DFT results

We ran HSE06+rVV10 on r²SCAN+rVV10 geometries on single Na adatom on a free-standing pristine 1T-ZrS2 monolayer (where it lands, in a periodic sheet of 48 atoms) (remark: the spin state depends on the k-mesh) and found that its highest filled level relative to the vacuum (on the atom's side) is -4.55 eV and its lowest empty level relative to the vacuum (on the atom's side) is -4.30 eV.
When off-center C_Al in CaAl2 in No. 227 is calculated with RPBE + defect scattering theory (remark: not checked against measurements), the residual resistivity in the dilute limit is 16.0 μΩ cm per at.%.
When a Zn atom (bonded to 6 O at 2.04 to 2.25 Å) in amorphous phase of In-Ga-Zn-O with 1:1:2 cation stoichiometry (defect-free, quenched sample 3) is calculated with HSE06 on r²SCAN geometries (remark: such values missed their lab check; a learned potential made the glass), the quadrupole coupling C_Q of ⁶⁷Zn is 8.8 MHz.
We ran rev-vdW-DF2 on SiH2CH3* on Si-terminated t-MoSi2(112) and found that its shortest bond from adsorbate Si to surface Si is 2.35 Å, its C-H bond length within the adsorbate is 1.10 Å, its C-Si bond length within the adsorbate is 1.88 Å and its Si-H bond length within the adsorbate is 1.50 Å.